First-principles data

| Formula | Symmetry | Case | Method | Result |
|---|---|---|---|---|
| Sc5Ta2N5 | I4/mmm | compare: mixture | RPBE | V_0 (RPBE) 13.20 Å³ per atom; RPBE formation energy -1.362 eV atom⁻¹ |
| CaCr2O4 | Pnma | (100) surface | RPBE | RPBE E_ads(CO2, molecular) -0.59 eV |
| TiTa3S6(001) surface | Cmcm | - | r2SCAN+rVV10 | γ_surf 1.0 J m-2 |
| weberite-type Cd2Sb2O7 | - | - | r2SCAN+rVV10 | magnetic moment 0.0 μ_B/atom |
| Hf15Ga5Sn4 | Cmcm | - | DFT-r2SCAN | average volume per atom 21 Å³ per atom |
| La4Mo3O12 | P-1 | - | r2SCAN+U | K_0 159 GPa |
| corundum-type Mg4Ta2O9(0001) surface | - | atoms: as cut | DFT-r2SCAN | semilocal IP 2.69 eV; semilocal EA -2.16 eV |
| Ca7Mn8AsTe8O48 | P1 | - | r2SCAN+U | ΔH_f -2.0 eV atom⁻¹ |